Compound, Space group, Case, Theory, Remark, Result
intermetallic ScAl, "Pm-3m, #221", "vacancy-mediated silver diffusion, on the Sc sublattice, in a pair with one Sc vacancy", PBEsol on r²SCAN geometries, "the same calculation in r2SCAN missed its lab check; the whole cell distorts, so it may depend on the cell's size; an upper bound", activation energy of diffusion at a fixed vacancy concentration 1.56 eV
"NiSi2(111)/TiN(111) coincidence interface with Si and Ti terminations respectively, C on a Si site", -, "solute occupying the most compressed Si site, one per 0.88 nm², surface cells matched 7:12, rotated by 10.9°, TiN strained -2.8% and -2.8%", r²SCAN, "not checked against measurements; an idealized interface, with no sites tried inside the TiN; the solute relaxes over 1 Å off that site", "segregation energy from its most stable form, off the lattice sites beside an empty Si site, in bulk NiSi2 (negative if bound) -1.13 eV"
wurtzite ZnO, P63mc, "Al on Zn's site next to a vacancy of Zn, charge -1, C1 symmetry", PBEsol at r²SCAN's lattice, "the defect has a further local mode, which wasn't calculated", average distance between the defect Al atom and 3 neighboring O atoms 1.786 Å
amorphous In-Ga-Zn-O (In:Ga:Zn = 3:1:1), -, "O atom (bonded to 1 In, 1 Ga and 2 Zn; 2.56 Å from the defect) at an O vacancy holding one H (charge -1; as H on metal; the missing O was bonded to 2 In and 2 Zn; nearest metals Zn at 1.9 Å, In at 2.2 Å, In at 2.3 Å, Zn at 2.3 Å and Zn at 3.0 Å)", HSE06 on r²SCAN geometries, "such values missed their lab check; a learned potential made the glass; it may ionize in a larger cell; metals trap two of the electrons, and in HSE06 such forms are almost never as stable as charge +1", ¹⁷O quadrupole coupling constant (C_Q) 3.02 MHz
purple plague (AuAl2), "Fm-3m, #225", "Ar bound to the Al vacancy, Ar coordinated by 4 Au and 6 Al", r²SCAN, not checked against measurements, ZPE-uncorrected E_bind(Ar_i–vacancy) with attraction taken as positive 2.89 eV; ZPE-corrected binding energy of interstitial argon to the vacancy (positive for attraction) 2.90 eV
rhombohedral Bi2Te3, R-3m, interstitial Ni, HSE06, "a lower state may be missing; spin-orbit coupling matters here, and is left out; less sure for a partly filled d or f shell; a charge may not be stable; this method missed its lab check", (2+/+) CTL above the VBM 0.16 eV; (2+/+) CTL below the CBM 0.71 eV
Pca2_1 HfO2 (101) slab in vacuum (6 cation layers), -, "polar axis ∥ c, H2O adsorbed on both sides (3 per side per 36 Å² cell), the positive side losing 1 H⁺ per cell to the negative side", r²SCAN+rVV10, not checked against measurements; the bare film is only metastable, reaction energy per cell of the bare film taking up H2O (negative when exothermic) -11.073 eV
Ti2AlC, P63/mmc, "Re migration by the vacancy mechanism, on Al's site, paired with a vacancy of Al", r²SCAN, this method missed its lab check, activation energy of diffusion at a fixed vacancy concentration 0.65 eV
Ta solute at the Σ9(114)[1-10] STGB in bcc W, -, Γ = 1/0.85 atoms/nm², RPBE, the same calculation in r2SCAN missed its lab check, "lowest segregation energy, referenced to a substitutional site in bulk W (negative values favour segregation) -0.62 eV"
molybdenum monocarbide (MoC), "P-6m2, #187", "gold-for-carbon substitution (AuC), element-rich limits at μ_i = μ_i(pure element) or where a vacancy formation energy reaches zero, other compounds neglected", r²SCAN, not checked against measurements, dissolution energy of Au from bulk Au (Mo-rich) 8.18 eV; dissolution energy of Au from bulk Au (C-rich) 8.60 eV
a single Os adatom on Al(111), -, -, transition-state theory on RPBE, "the same calculation in r2SCAN+rVV10 missed its lab check on barriers; it's partly embedded in the top layer; the prefactor is assumed, and may be tenfold off; only a scale, as the barrier is under 3 kT", "atomic exchange rate per path, adatom with surface atom, at 25 °C 3.9e+12 s⁻¹; atomic exchange rate per path, adatom with surface atom, at 100 °C 5.4e+12 s⁻¹; atomic exchange rate per path, adatom with surface atom, at 250 °C 8.4e+12 s⁻¹; atomic exchange rate per path, adatom with surface atom, at 400 °C 1.1e+13 s⁻¹"
Ta diffusion along the (21-31) twin boundary in hcp Ru, -, -, RPBE, the same calculation in r2SCAN missed its lab check, "E_m of the Ta–vacancy complex on Ru sites, ∥ [-12-1-3] 2.15 eV; migration barrier of the pair of substitutional Ta and a vacancy on Ru sites (in the plane, perpendicular to [-12-1-3]) 2.15 eV"
Cl_i in amorphous Ga2O3, -, -, DD-PBE0, a learned potential made the glass; not checked against measurements; a lower hop is often missed; one hop doesn't show how mobile it is, "standard deviation over sites of the lowest single-hop barrier for Cl migration, charge -1 0.63 eV"
"N:Hf0.5Zr0.5O2 (antipolar Pbca, N on 3.12% of anion sites, compensating V_O on 1.56% of O sites)", -, "Hf16Zr16O61N2 SQS supercell, one configuration, matched to the polar phase's (111) plane at -2% biaxial strain, own lowest-energy orientation", r²SCAN+rVV10, not checked against measurements, shortest edge length of the pseudo-cubic unit cell 5.000 Å; intermediate edge length of the pseudocubic cell 5.048 Å; maximum pseudocubic lattice parameter 5.200 Å
3C-silicon carbide, -, "platinum-for-silicon substitution (PtSi), 3C polytype, charge 0, spin 1, about Cs symmetry, nucleus: C with 4 Si at 1.88 to 1.89 Å, 4.78 Å from the atom with the most spin, mean of 4 alike", r²SCAN on HSE06 geometries, the ground state is unsure, spin density integrated over the atom's Voronoi cell 0.029 electrons
Nb atom dissolved interstitially in amorphous Si3N4, -, mean over the most stable site of each cell, r²SCAN+rVV10 on r²SCAN geometries, not checked against measurements; a learned potential made the glass; the guest binds to a flaw of the glass in some cells, (3+/2+) CTL above the VBM 0.29 eV; (2+/+) CTL above the VBM 1.18 eV; (+/0) CTL above the VBM 1.76 eV
stibnite (antimony trisulfide), -, "cadmium-for-antimony substitution (CdSb), at the 4c position, 6 × S at ⟨d⟩ = 2.84 Å", HSE06, not checked against measurements, (+/-) CTL above the VBM 0.50 eV; (+/-) CTL below the CBM 1.33 eV
the gas-phase silylation Pt(MeCp)(CH3)3 + SiHCl3 → Pt(SiCl3)(MeCp)(CH3)2 + CH4, -, -, ωB97X-D3(BJ), -, reacting Pt-C bond length in reactant 1 2.05 Å; Pt–C Mayer bond order in the first reactant (reacting bond) 0.95; Pt Hirshfeld charge (first reactant) 0.49 e; second reactant's reacting H–Si bond length 1.47 Å; second-reactant Mayer bond order for the H–Si bond that undergoes reaction 0.94
HfZrO4, Pc, "F on O's site next to La on Hf's site, polar orthorhombic phase, Hf and Zr in alternate (001) planes, charge +1, spin 1/2, on the O site with 1 Hf and 2 Zr at a mean 2.11 Å, about C1 symmetry, nucleus: O with 1 O at 2.07 Å, 1 Hf at 2.10 Å, 1 Zr at 2.11 Å and 1 La at 2.32 Å, with the most spin", PBEsol on HSE06 geometries, "a lower, rearranged state exists", Fermi contact hyperfine coupling a_iso of ¹⁷O -39.1 MHz; anisotropic part b of the ¹⁷O hyperfine interaction (A∥ = a_iso + 2b) -69.3 MHz; electric quadrupole interaction constant eQV_zz/h of O-17 -6.71 MHz; spin density integrated over the atom's Voronoi cell 0.433 electrons
zinc telluride (ZnTe), -, niobium-for-zinc substitution (NbZn), HSE06, -, "E_ZPL (hole capture, initial charge 0) 1.40 eV; Franck–Condon relaxation energy on hole trapping by the 0 charge state 0.28 eV; average phonon energy ⟨ħω⟩ for hole trapping at a defect of charge 0 16 meV; lower limit of the Huang-Rhys parameter for hole capture at q = 0 18.1; classical hole capture barrier from the configuration coordinate diagram (initial charge 0) 1.10 eV; luminescence peak if a centre of charge 0 captures a hole radiatively 1.12 eV"
bixbyite indium oxide, -, "nitrogen-for-oxygen substitution paired with a vacant indium site (NO–VIn), 6-coordinate In site, mean In–O bond length 2.19 Å, spin-only moments 1 μB (charge +1) and 2 μB (charge 0), charge +1 in a higher-lying local minimum", r²SCAN, one charge is never the lowest (negative U); such energies were too low in their lab check, vertical absorption energy for exciting an electron from the defect at charge 0 to the conduction band 1.54 eV
α-alumina, "R-3c, #167", "germanium-for-aluminum substitution paired with an oxygen interstitial (Ge_Al–O_i), minimum-energy configuration at every charge state", HSE06, not checked against measurements, "defect level E(-1/-3) − E_v, hydrostatic strain with ΔV/V₀ = -1.5% 6.234 eV; defect level E(-1/-3) − E_v, hydrostatic strain with ΔV/V₀ = +1.5% 5.885 eV; (-1/-3) charge transition level above the VBM at -2% biaxial strain in the (001) plane 6.390 eV; (-1/-3) charge transition level above the VBM at +2% biaxial strain in the (001) plane 5.535 eV; defect level E(-1/-3) − E_v in the most stable orientation, uniaxially stressed along [100] to -1% strain 6.108 eV; defect level E(-1/-3) − E_v in the most stable orientation, uniaxially stressed along [100] to +1% strain 5.953 eV"
monoclinic ZrO2, P21/c, "Al on Zr's site next to interstitial F, charge -1, spin 1/2, about C1 symmetry, nucleus: O with 1 O at 2.07 Å and 3 Zr at 2.21 to 2.26 Å, part of the defect and with the most spin", DD-PBE0 on HSE06 geometries, this charge is never the stable one, Fermi contact hyperfine coupling a_iso of ¹⁷O -51.3 MHz; anisotropic part b of the ¹⁷O hyperfine interaction (A∥ = a_iso + 2b) -97.4 MHz; electric quadrupole interaction constant eQV_zz/h of O-17 -9.04 MHz; spin density integrated over the atom's Voronoi cell 0.611 electrons
short-circuited Mo(110)/Hf0.5Zr0.5O2(001)/Mo(110) capacitor with a polar Pca2_1 film, -, "8 cation planes thick, ordered alloy, bcc Mo strained to fit the film, single domain, polarization counted from cubic fluorite, with Sn in place of all the outermost cations at its top interface, at the bottom electrode", RPBE on r²SCAN+rVV10 geometries, the same calculation in r2SCAN+rVV10 missed its lab check; an interface reacted; includes any change in the interface's bonding, n-type SBH difference between polarization states (away from minus toward the electrode) 0.10 eV
hafnium silicate (HfSiO4), "I41/amd, #141", "tantalum-for-silicon substitution (TaSi), under the most favourable growth conditions for the dopant, Δμ_Ta = -0.46 eV and Δμ_Si = -1.02 eV relative to the elemental phases", r²SCAN with HSE06 band edges, not converged with the cell's size; an unsure finite-size correction; not checked against measurements, formation energy in the -4 charge state with the Fermi level at the valence band maximum 28.27 eV
TiF adsorbed on Al-terminated Al3Ti(110) precovered with 10.7 C per nm², -, in-plane cell area 1.4 nm², RPBE//rev-vdW-DF2, the same calculation in rev-vdW-DF2 missed its lab check on clean surfaces; the surface itself rearranges; the layer has a lower arrangement that the search missed; may include a further rebuilding of the surface, "E_f [reference phases: Ti(s), HF(g), H2(g)] -3.83 eV"
gallium phosphide (GaP), -, "cadmium-for-gallium substitution paired with an oxygen-for-phosphorus substitution (CdGa–OP), charge -1, spin 1/2, about C3v symmetry, nucleus: Ga with 1 O at 2.05 Å and 3 P at 2.38 to 2.40 Å, with the most spin, mean of 3 alike", HSE06, this charge is never the stable one; probably depends on the cell's size; the isotropic part lacks core polarization, gallium-69 hyperfine parameter along the principal axis of weakest coupling 633 MHz; ⁶⁹Ga A-tensor eigenvalue of intermediate magnitude 633 MHz; largest-magnitude principal value of the ⁶⁹Ga hyperfine tensor 687 MHz
2 added F at a regular Ge-Ge bond near the nitridated GeO2/Ge(001) interface, -, 1.1 Å on the germanium side of interface no. 2, HSE06, one site in one model; not checked against measurements, "passivation energy gain relative to 2 free F atoms (positive = bound), for charge 0 both with and without the added atoms 6.84 eV; binding energy w.r.t. 2 gas-phase F atoms (positive when bound), Fermi level at the valence band edge of Ge 6.84 eV; binding energy w.r.t. 2 gas-phase F atoms (positive when bound), mid-gap Fermi level of Ge 6.84 eV; E_b relative to 2 isolated F atoms (E_b > 0 if bound), E_F at the conduction band minimum of Ge 6.84 eV"
gallium arsenide (GaAs), -, "arsenic on the gallium site paired with a copper-for-gallium substitution (AsGa–CuGa), charge state 0", r²SCAN, -, Bader charge on a single As atom at 4.1 Å from the defect centre -0.57 e; Bader charge on a single As atom at 4.3 Å from the defect centre -0.46 e; mean QTAIM charge q(Ga) of 2 atoms 5.3 Å from the centre of the defect 0.66 e; Bader charge on a single Ga atom at 5.9 Å from the defect centre 0.66 e
aqueous acid attack by H3O⁺ on cluster-modeled SiO2 (SiF3-OSiH3) with hydrolytic Si-O bond rupture, -, "explicit solvation by 4 further H2O, 1 mol dm⁻³ etchant, by an associative mechanism", ωB97M-V/SMD//B3LYP-D4, "this method missed its lab check; probably too high, as the hydronium must stay beside the bond", "reactant complex (RC) electronic energy relative to infinitely separated reactants -27.8 kJ mol⁻¹; electronic energy ΔE of the first TS (formation of the silicon-oxygen bond) with the isolated reactants as zero -22.6 kJ mol⁻¹; electronic energy of the first intermediate (adduct) relative to the separated reactants -35.9 kJ mol⁻¹; electronic energy of TS2 (2 H transfers) relative to the separated reactants 6.0 kJ mol⁻¹; electronic energy of the addition intermediate Int2 relative to the separated-reactant asymptote -19.4 kJ mol⁻¹; TS3 electronic energy (Si-O bond breaks, vs. free reactants) -14.3 kJ mol⁻¹"
InSb (F-43m) with B on 3.12% of the In sites (4.5×10²⁰ cm⁻³), -, "periodic array of neutral dopants, at the undoped r2SCAN+rVV10 lattice, no spin-orbit coupling", LAK on r²SCAN geometries, not checked against measurements, "doped-to-undoped conduction band velocity ratio at the filling level for one electron per dopant, corrected for supercell band folding 0.97; unfolded CB spectral weight at E_F assuming 1 e⁻ per dopant 87 %; B contribution to the conduction band at the energy reached by filling it with one electron per dopant 4.0 %; CB weight on replaced host atom (undoped, at E_F for n = N_dopant) 1.6 %"
AlI2 adsorbed on the mixed aluminum/cobalt-terminated (110) face of CoAl already covered with 6.6 chlorine atoms per square nanometer, -, in-plane cell area 0.91 nm², rev-vdW-DF2, this method missed its lab check on clean surfaces; an adsorbed state may be short-lived; a bond is so stretched that an adsorbate may be little more than its pieces, adsorption energy penalty vs. the clean surface (positive = weaker binding) 1.19 eV